Calculated properties

Formula & Symmetry & Case & Method & Result \\
\hline
(011̄2)-oriented Ba₆Ni₅O₁₅ surface & R32, no. 155 & outermost layer O (out of BaO), subsurface O, Ni, O, 2 Ba (out of Ba₂O) and 2 O & r²SCAN+U & surface energy per unit area 0.99 J/m² \\
Ta₇Ru₆B₈ & P6/m, no. 175 & migration of the B interstitial, path: the easiest that leads in all three directions & r²SCAN on a learned potential's paths & E_m (3D) 2.10 eV \\
(021)-oriented CaVO₃ surface & C2/m, no. 12 & outermost layer 2 O, subsurface O & r2SCAN & vertical relaxation of surface oxygen (negative towards the centre of the slab) -0.16 Å \\
(011̄2)-oriented BaPtF₆ surface & R3̄m, no. 166 & outermost layer F, subsurface 2 F, from the bulk band edges & HSE06 & ionization potential (IP) 9.29 eV \\
(101̄1)-oriented Sc₃Rh₄Cu surface & R3̄m, no. 166 & outermost layer half a layer of Cu, subsurface Rh & r2SCAN & work function Φ 3.99 eV \\
(102)-oriented ordered BeGe₀.₅Si₀.₅N₂ surface & I4̄, no. 82 & outermost layer Be₂GeSiN₄, subsurface Be₂GeSiN₄ & r2SCAN & average surface energy 2.64 J/m²; height of occupied surface states above the valence-band maximum (VBM) 1.32 eV; energy separation of unfilled surface states below the conduction-band bottom 1.42 eV; mean direction-averaged surface stress (tensile positive) -0.4 N/m \\
Zn2Sn2AsP3 & C2 & (110) surface, ending in half a plane of Zn over As & r2SCAN & work function Φ 4.70 eV \\
(001)-oriented VO₃ surface & C2/m, no. 12 & outermost layer 2 O, subsurface 2 V, from the bulk band edges & r²SCAN+rVV10 & ionization potential (IP) 7.62 eV \\